compound & system & method & remark & result \\
\hline
InGaZnO$_4$ in the amorphous state & O atom (bonded to 2 In, 1 Ga and 1 Zn; 3.67 Å from the defect) at interstitial H (charge +1; as a hydroxyl; nearest metals Zn at 2.3 Å, In at 2.5 Å, Zn at 2.6 Å, Ga at 2.6 Å and Zn at 2.8 Å) & LAK on r2SCAN geometries & such values missed their lab check; a learned potential made the glass & quadrupole coupling C_Q of ¹⁷O 3.24 MHz \\
amorphous In-Ga-Zn-O (In:Ga:Zn = 1:3:2) & O atom (bonded to 1 In and 2 Ga at 1.84 to 2.14 Å), pristine structure from quench run 7 & r2SCAN with semicore states & such values missed their lab check; a learned potential made the glass & quadrupole coupling C_Q of ¹⁷O 5.02 MHz \\
amorphous In-Zn oxide (In:Zn = 1:2) & O atom (bonded to 2 In and 2 Zn at 1.99 to 2.14 Å), defect-free, quenched sample 2 & r2SCAN with semicore states & such values missed their lab check; a learned potential made the glass; the sign means little, as η is near 1 & quadrupole coupling C_Q of ¹⁷O 1.02 MHz \\
amorphous In-Ga-Zn-O (In:Ga:Zn = 1:1:4) & O atom (bonded to 1 In, 1 Ga and 2 Zn at 1.94 to 2.11 Å), pristine structure from quench run 1 & HSE06 on r2SCAN geometries & such values missed their lab check; a learned potential made the glass & quadrupole coupling C_Q of ¹⁷O 2.61 MHz \\
amorphous In-Ga-Zn-O (In:Ga:Zn = 1:1:2) & O atom (neighbours Zn at 1.92 Å (which has 4 O), Zn at 1.97 Å (6 O), In at 2.12 Å (5 O), Ga at 2.17 Å (6 O); 2.95 Å from the defect) at an O vacancy (charge 0; the missing O was bonded to 1 In, 1 Ga and 2 Zn; nearest metals Zn at 1.8 Å, Ga at 2.1 Å, In at 2.5 Å, Zn at 2.6 Å and Zn at 2.9 Å) & LAK on r2SCAN geometries & such values missed their lab check; a learned potential made the glass & quadrupole coupling C_Q of ¹⁷O 2.72 MHz; field-gradient asymmetry η 0.11 \\
amorphous In-Ga-Zn-O (In:Ga:Zn = 1:3:6) & O atom (bonded to 1 In, 1 Ga and 1 Zn at 1.83 to 2.11 Å), pristine structure from quench run 3 & DFT (r2SCAN) & such values missed their lab check; a learned potential made the glass & quadrupole coupling C_Q of ¹⁷O 4.97 MHz; field-gradient asymmetry η 0.83 \\
amorphous In-Ga-Zn-O (In:Ga:Zn = 2:3:1) & O atom (bonded to 3 In at 2.05 to 2.13 Å), pristine structure from quench run 2 & LAK on r2SCAN geometries & such values missed their lab check; a learned potential made the glass & quadrupole coupling C_Q of ¹⁷O -3.87 MHz \\
a-In-Zn-O (cation ratio In:Zn = 5:1) & O atom (bonded to 4 In at 2.18 to 2.50 Å), pristine structure from quench run 2 & DFT (r2SCAN) & such values missed their lab check; a learned potential made the glass & quadrupole coupling C_Q of ¹⁷O 4.40 MHz; field-gradient asymmetry η 0.62 \\
amorphous In-Ga-Zn-O (In:Ga:Zn = 3:1:2) & O atom (bonded to 3 Ga; 2.70 Å from the defect) at an O vacancy holding one H (charge -1; as H on metal; the missing O was bonded to 2 In and 1 Ga; nearest metals Ga at 1.8 Å, In at 2.2 Å, In at 2.4 Å, Ga at 3.4 Å and Zn at 3.5 Å) & HSE06 on r2SCAN geometries & such values missed their lab check; a learned potential made the glass; it may ionize in a larger cell; metals trap two of the electrons, and in HSE06 such forms are almost never as stable as charge +1 & quadrupole coupling C_Q of ¹⁷O 6.00 MHz \\
amorphous In-Ga-Zn oxide (In:Ga:Zn = 4:1:1) & O atom (bonded to 3 In and 1 Ga at 1.91 to 2.47 Å), defect-free, quenched sample 2 & r2SCAN with semicore states & such values missed their lab check; a learned potential made the glass; the sign means little, as η is near 1 & quadrupole coupling C_Q of ¹⁷O 2.59 MHz \\
amorphous In-Zn oxide (In:Zn = 1:3) & O atom (bonded to 1 In and 3 Zn at 1.98 to 2.18 Å), defect-free, quenched sample 1 & HSE06 on r2SCAN geometries & such values missed their lab check; a learned potential made the glass & quadrupole coupling C_Q of ¹⁷O 2.33 MHz \\
amorphous In-Ga-Zn oxide (In:Ga:Zn = 5:1:3) & O atom (bonded to 4 In at 2.14 to 2.27 Å), defect-free, quenched sample 3 & DFT (r2SCAN) & such values missed their lab check; a learned potential made the glass & quadrupole coupling C_Q of ¹⁷O 0.52 MHz; field-gradient asymmetry η 0.53 \\
a-In-Ga-O (cation ratio In:Ga = 1:1) & O atom (bonded to 3 In and 1 Ga at 1.86 to 2.31 Å), pristine structure from quench run 2 & LAK on r2SCAN geometries & such values missed their lab check; a learned potential made the glass & quadrupole coupling C_Q of ¹⁷O -1.68 MHz \\
a-Ga-Zn-O (cation ratio Ga:Zn = 2:1) & O atom (bonded to 2 Ga at 1.84 to 1.89 Å), pristine structure from quench run 2 & r2SCAN with semicore states & such values missed their lab check; a learned potential made the glass & quadrupole coupling C_Q of ¹⁷O 4.57 MHz \\
a-Ga-Zn-O (cation ratio Ga:Zn = 1:5) & O atom (bonded to 1 Ga and 3 Zn; 3.18 Å from the defect) at an O vacancy holding one H (charge -1; as H on metal; the missing O was bonded to 4 Zn; nearest metals Zn at 1.8 Å, Zn at 1.8 Å, Zn at 2.2 Å, Zn at 2.7 Å and Zn at 3.3 Å) & HSE06 on r2SCAN geometries & such values missed their lab check; a learned potential made the glass; metals trap two of the electrons, and in HSE06 such forms are almost never as stable as charge +1 & quadrupole coupling C_Q of ¹⁷O 3.45 MHz \\
amorphous In-Ga-Zn-O (In:Ga:Zn = 2:1:1) & O atom (bonded to 2 In and 1 Zn; 2.82 Å from the defect) at an O vacancy holding one H (charge +1; as H on metal; the missing O was bonded to 1 In, 1 Ga and 1 Zn; nearest metals Ga at 1.8 Å, In at 2.3 Å, Zn at 2.6 Å, Ga at 3.3 Å and Zn at 3.5 Å) & DFT (r2SCAN) & such values missed their lab check; a learned potential made the glass & quadrupole coupling C_Q of ¹⁷O 5.08 MHz; field-gradient asymmetry η 0.26 \\